Simulation summary

a free-standing (101) film of 8 cation layers cut from polar orthorhombic (Pca21) ZrO2, polar axis c, in-plane lattice relaxed, with areas as cut, bare, faces named by its polarization as cut by r²SCAN+rVV10 (remark: not checked against measurements; the film left that phase as it relaxed, and what it became depends on the search) -> lower principal in-plane strain from the bulk's lattice (positive if tensile) -0.84 %, higher principal in-plane strain from the bulk's lattice (positive if tensile) 1.60 %, energy gained by relaxing the in-plane lattice 8.9 meV per cation